DFT results

- cesium aluminum chloride (Cs2AlCl5) [P21/c, #14]: r2SCAN+rVV10 computed band gap 5.02 eV
- TlGaOS [Pca21, #29]: HSE06 computed band gap 1.98 eV
- lithium strontium chromium nitride (Li2SrCrN3) [Pbca, #61]: HSE06 computed band gap 2.31 eV
- strontium silver antimonide (SrAgSb) [P-62m, #189]: HSE06 computed band gap 0.00 eV
- CmHTe [P-6m2]: HSE06 computed band gap 2.19 eV
- lutetium lead hydride (LuPbH) [P-6m2, #187]: HSE06 computed band gap 0.00 eV
- cerium plutonium vanadium nitride (CePuVN4) [P-1, #2]: HSE06 computed band gap 0.00 eV
- rubidium chromium titanium telluride (Rb2Cr2TiTe6) [C2/m, #12]: HSE06 computed band gap 0.47 eV
- holmium iridium fluoride (HoIrF7) [P21, #4]: HSE06 (remark: 4f levels left out) computed band gap 2.19 eV
- copper iron indium sulfide (Cu2FeInS4) [I-42m, #121]: r2SCAN computed band gap 0.37 eV
- SrCuVO4(OH) [P212121]: HSE06 computed band gap 3.98 eV
- chromium hafnium selenide (CrHf3Se6) [R-3, #148]: HSE06 computed band gap 0.00 eV